First-principles data

According to RPBE//rev-vdW-DF2, CH3N* → CH2N* + H* on Mo(111) (remark: not checked against measurements) has a ΔE of reaction with adsorbates at infinite separation of -0.22 eV.
At the RPBE//rev-vdW-DF2 level, the reaction cyclo[C(CH2CH2)CHCHCHCHCH]* → cyclo[C(CHCH2)CHCHCHCHCH]* + H* on Ru(10-15) (remark: not checked against measurements) shows a ΔE of reaction with adsorbates at infinite separation of -0.53 eV.
According to RPBE//rev-vdW-DF2, the reaction Ni(iPr-dad)* + O* → Ni(CH3CH(CH3)NCHCHNC(CH3)CH3)* + OH* on Ni(111) (iPr-dad: 1,4-diisopropyl-1,4-diazabutadiene) (remark: this method puts whole depositions too far uphill) has a ΔE of reaction with adsorbates at infinite separation of 0.26 eV.
According to rev-vdW-DF2, surface decomposition of SiCl2F* to SiClF* + Cl* on the Si termination of NiSi2(111) (remark: not checked against measurements) has a ΔE of reaction with adsorbates at infinite separation of 0.13 eV.
According to optB88-vdW//r2SCAN+rVV10, the reaction [C5H7O2]* + MoCl5 → Cl* + [C5H7O2]MoCl4* at a full inhibitor layer of acetylacetone (enol) (bound by Hacac + OH* → C5H7O2* + H2O; 3.1 per nm²) on amorphous Ta2O5 with 4.7 OH per nm² (1.27 nm² cell) (remark: not checked against measurements; in the adsorbed product the ligand only bridges to the surface; one patch of a glass that a learned potential made; the slab has a lower form) has a ΔE_r for forming the adsorbed products from the non-interacting reactants of -0.73 eV.
According to r2SCAN+rVV10//rev-vdW-DF2, N loss from TiNCl3* to give TiCl3* and N* on N/Ti-terminated TiN(100) (remark: this method puts whole depositions too far uphill) has a ΔE of reaction with adsorbates at infinite separation of 2.66 eV.
At the rev-vdW-DF2 level, bond scission in Mo(NH)(CO)3* to give Mo(NH)(CO)2* and CO* on a β-Mo2N(001) slab terminated by Mo and N atoms (remark: this method puts whole depositions too far uphill) shows a ΔE of reaction with adsorbates at infinite separation of -0.14 eV.
According to optB88-vdW//rev-vdW-DF2, the conversion of Al(CH3CH(CH2)CH3)2* and ScI3* into Al(CH3CH(CH2)CH3)2I* and ScI2* on aluminum/scandium-terminated Al3Sc(111) (remark: this method puts whole depositions too far uphill; an adsorbate has partly split) has a ΔE of reaction with adsorbates at infinite separation of 0.89 eV.
According to optB88-vdW//rev-vdW-DF2, the reaction Pt(Cp)* → Pt* + (Cp)* on Si-terminated PtSi(011) (axes b < a < c) (remark: this method puts whole depositions too far uphill) has a ΔE of reaction with adsorbates at infinite separation of 0.40 eV.
At the optB88-vdW//rev-vdW-DF2 level, MoCl3(ads) → MoCl2(ads) + Cl(ads) on hexagonal MoSi2(10-11) (Si termination) (remark: this method puts whole depositions too far uphill; the surface itself rearranges; a bond is so stretched that an adsorbate may be little more than its pieces) shows a ΔE of reaction with adsorbates at infinite separation of -0.54 eV.
According to RPBE//rev-vdW-DF2, the reaction chain-C6* → CCCCC* + C* on Al-terminated θ-CuAl2(001) (chain-C6: a chain of bare carbon atoms) (remark: not checked against measurements; the surface itself rearranges) has a ΔE of reaction with adsorbates at infinite separation of -0.07 eV.
According to optB88-vdW//r2SCAN+rVV10, the reaction [C2H3O2]* + Mo(PhEt)2 → [C2H3O2]Mo(PhEt)* + PhEt (Mo(PhEt)2 = bis(ethylbenzene)molybdenum) at a full inhibitor layer of acetic acid (bound by AcOH + NH2* → C2H3O2* + NH3; 4.3 per nm²) on NH2/NH-terminated amorphous Si3N4 (4.3 NH2/nm², 4.3 NH/nm²) (1.16 nm² supercell) (remark: not checked against measurements; its edge-sharing tetrahedra may be unusually reactive; one patch of a glass that a learned potential made; the slab has a lower form) has a ΔE_r for forming the adsorbed products from the non-interacting reactants of 0.38 eV and a ΔE, separated reactants → separated products of 0.16 eV.
At the r2SCAN+rVV10 level, the reaction Sn (adatom) + Si (top layer) → Sn (top layer) + Si (adatom) (an adatom's exchange into the top layer) on clean Si(001)-2×1 with −1.5% in-plane biaxial strain (2.29 nm² surface cell) (remark: not checked against measurements; a bare dimer is flat rather than buckled in some state) shows a reaction energy, E(products) − E(reactants) of 0.22 eV.
According to RPBE//r2SCAN+rVV10, the ligand transfer O* + Hhfac → O-H* + hfac*, which hands hfac to a top Al atom (originally bonded to 3 O) on clean α-Al2O3(0001) (1.37 nm² surface cell) (remark: not checked against measurements) has a product energy with respect to the separated reactants of -0.45 eV and a reaction energy (from the separated reactants to the product, in the surface's lowest form found) of -1.60 eV.
At the optB88-vdW//rev-vdW-DF2 level, the reaction SiCl* → Cl* + Si* on Si-terminated MnP-type RhSi(011) (axes b < a < c) (remark: not checked against measurements) shows a ΔE of reaction with adsorbates at infinite separation of -0.38 eV.
According to r2SCAN+rVV10//rev-vdW-DF2, surface decomposition of AlH(CH3)2F* to AlH(CH3)2* + F* on the Al termination of Al3Ti(110) (remark: this method puts whole depositions too far uphill) has a ΔE of reaction with adsorbates at infinite separation of 0.25 eV.
According to RPBE//rev-vdW-DF2, CH3N(CH3)CH2CHN(CH3)CH3* → CH3N(CH3)CHCHN(CH3)CH3* + H* on Co(0001) (remark: not checked against measurements) has a ΔE of reaction with adsorbates at infinite separation of -0.09 eV.
According to RPBE//rev-vdW-DF2, surface decomposition of Si3H8* to SiH3SiH2SiH2* + H* on the Si termination of NbSi2(10-12) (remark: not checked against measurements) has a ΔE of reaction with adsorbates at infinite separation of -0.79 eV.
According to optB88-vdW//rev-vdW-DF2, the reaction Rh(hfac)* → Rh(CF3C(O)CC(CF3)O)* + H* on Rh(111) (hfac: hexafluoroacetylacetonate) (remark: this method puts whole depositions too far uphill) has a ΔE of reaction with adsorbates at infinite separation of 0.07 eV.
At the RPBE//rev-vdW-DF2 level, the reaction Ir(acac)3* + H* → Ir(acac)2* + Hacac* on Ir(211) (Hacac: acetylacetone (enol), acac: acetylacetonate) (remark: this method puts whole depositions too far uphill) shows a ΔE of reaction with adsorbates at infinite separation of -1.86 eV.
According to optB88-vdW//r2SCAN+rVV10, the reaction O-H* + MoCl5 → O-MoCl4* + HCl at a full inhibitor layer of (3-aminopropyl)triethoxysilane (bound by APTES + H* → SiC7H18NO2* + C2H6O; 1.4 per nm²), less one molecule per cell, on OH-terminated amorphous SiO2 (4.1 OH nm⁻²) (1.45 nm² supercell) (remark: not checked against measurements; one patch of a glass that a learned potential made; the separated products may be too high; the slab has a lower form) has a ΔE, separated reactants → separated products of -0.54 eV.
According to rev-vdW-DF2, the surface reaction CHC(CH)N(a) → CHCCH(a) + N(a) on the Si termination of CoSi2(111) in the presence of 16.1 preadsorbed Si atoms per nm² (surface cell area 1.12 nm²) (remark: not checked against measurements; the surface itself rearranges; the products may have a lower form, or attract) has a ΔE of reaction with adsorbates at infinite separation of -0.31 eV.
According to r2SCAN on r2SCAN+rVV10 geometries, the reaction P=O + H2O → P(OH)-OH of one molecule with one P=O bond in phosphosilicate glass with one P to eight Si (modelled as Si32P4O74) (at one 1.45 Å bond picked for a low transition state and for a low product, with the attacked P bonded to 4 O, and the double bond's O to 1 P) (remark: the same calculation in r2SCAN+rVV10 missed its lab check on reaction energies; the glass is a bond-switching model) has a Δ_rE relative to the infinitely separated molecule and glass, negative if exoergic of 0.09 eV.
At the RPBE//rev-vdW-DF2 level, the elementary step Al(CH3)Cl2* → AlCl2* + CH3* on CoAl(110) with mixed Al/Co termination (remark: this method puts whole depositions too far uphill) shows a ΔE of reaction with adsorbates at infinite separation of -0.24 eV.